Calculated properties

Q: What does transition-state theory on HSE06-D3(BJ)//r2SCAN+rVV10 with a CCSD(T) cluster correction give for the reaction O-B(OEt)2* + H2O → O-B(OH)(OEt)* + EtOH (co-reactant's ligand exchange; following O-H* + B(OEt)3 → O-B(OEt)2* + EtOH; the grafted B is bonded to one O of the surface) on hydroxylated α-cristobalite SiO2(101) (single silanols, 4.9 OH/nm²) (1.63 nm² cell) (remark: r2SCAN+rVV10 missed its lab check on barriers; the products lie above the transition state)?
A: The log10 of the rate of crossing the barrier in s⁻¹ (from the gas at 1 Torr, per free site, 100 °C) is -1.4, the log10 of the rate of crossing the barrier in s⁻¹ (from the gas at 1 Torr, per free site, 200 °C) is -1.0, the log10 of the rate of crossing the barrier in s⁻¹ (from the gas at 1 Torr, per free site, 300 °C) is -0.7, the log10 of the rate of crossing the barrier in s⁻¹ (from the gas at 1 Torr, per free site, 400 °C) is -0.5, the log10 of the rate constant of crossing the barrier in s⁻¹ (from the adsorbed state, 100 °C) is 1.4 and the log10 of the rate constant of crossing the barrier in s⁻¹ (from the adsorbed state, 200 °C) is 3.5.